DFT results

hexagonal Au3Cu2Ba in P6/mmm was studied in r²SCAN, where its surface energy γ of the lowest-energy face in its most stable termination equals 0.80 J m⁻².
tetragonal Ta2La3N6 in I4/mmm was studied in r²SCAN, where its surface energy γ of the lowest-energy face in its most stable termination equals 1.09 J m⁻² and its electron work function for the energetically most favorable surface orientation and termination equals 1.76 eV.